As_2O≡Ga• centre near the interface of Al2O3 on cation-terminated In0.5Ga0.5As(001), 0.5 Å into the In0.5Ga0.5As from interface 1, the upper cation-terminated (001) face of In0.5Ga0.5As against Al2O3, total charge +1, reaction: Ga-H + H in a bond of the channel → bare Ga + H2 / HSE06 + transition-state theory with a kT/h prefactor (remark: one path at one site in one model; the bonds that change differ from those named; the products have a lower arrangement; not checked against measurements) / common logarithm of the zero-point-corrected back-reaction rate in s⁻¹ at 125 °C -0.6 / common logarithm of the zero-point-corrected back-reaction rate in s⁻¹ at 400 °C 5.2
fluorinated β-Ga2O3(010), with 11.6 F per nm², reaction Ga* + 3 F* + 3 SiCl4(g) → Ga vacancy + GaCl3(g) + 3 SiFCl3(g) at a top Ga atom (originally bonded to 3 F and 2 O), 1.37 nm² cell / r²SCAN+rVV10 (remark: this method missed its lab check on which materials etch; the surface is metastable, as it has a lower form) / ΔE_rxn per atom removed (overall reaction) 2.20 eV
CeO2 (Fm-3m), fluorite lattice, pulled along [110], free to deform laterally and in shear / DFT (r2SCAN) (remark: past the first instability in r2SCAN) / true stress at 30% tensile strain 18.9 GPa / true stress at 32.5% tensile strain 18.8 GPa / true stress at 35% tensile strain 18.4 GPa
HfO2 (polar orthorhombic Pca2₁) doped with Be on 9.38% of the cation sublattice and charge-balanced by vacancies on 4.69% of O sites, 0 GPa, Hf29Be3O61 quasirandom supercell, single configuration, single domain, 1-axis on the long axis, 3-axis on the polarization vector as defined from cubic fluorite / DFT (PBEsol) (remark: not checked against measurements; the polar phase is strongly distorted; a more distorted form of the stress-free polar phase is lower) / stiffness coefficient C11 322 GPa / stiffness coefficient C22 357 GPa / stiffness coefficient C33 355 GPa / stiffness coefficient C23 116 GPa / stiffness coefficient C13 109 GPa / stiffness coefficient C12 119 GPa
B2 PdAl (Pm-3m) / RPBE + Boltzmann transport with electron-phonon scattering (remark: the same calculation in r2SCAN missed its lab check on Hall coefficients for a constant mean free path) / ordinary Hall coefficient R0 in the weak-field limit at 295 K (negative for electron-like carriers) 0.270 ×10⁻¹⁰ m³/C / 295 K carrier Hall mobility (phonon scattering only) 3.2 cm²/Vs
gas-phase reaction WCl3(OH)3 → WCl3(OH)2 + OH / PBE0-D3(BJ) / d(W-O) to the leaving ligand in the reactant 1.856 Å / summed Wiberg-Mayer bond order to the departing ligand 1.01 / relaxed force constant of the dissociating bond 378 N/m / q_Bader(LG), reactant (LG = leaving group) -0.46 e / unrelaxed electronic dissociation energy 430 kJ/mol
fluorinated MgO(111) with 13.1 bridging F atoms per nm², in which 3.3 O atoms per nm² are then each replaced by 2 F, reaction O(surface) + 2 HF(g) → 2 F(surface) + H2O(g), 0.92 nm² slab cell / RPBE//r²SCAN+rVV10 (remark: not checked against measurements; a rebuilt layer, which a real surface needn't reach) / average reaction energy from zero to this coverage -1.39 eV / incremental reaction energy, averaged from 2.2 per nm² up to this coverage -1.94 eV
InN, Co at an interstitial site / r²SCAN with HSE06 band edges (remark: a lower state may be missing; a further charge may be stable; this method missed its lab check) / lowest stable charge state 1 e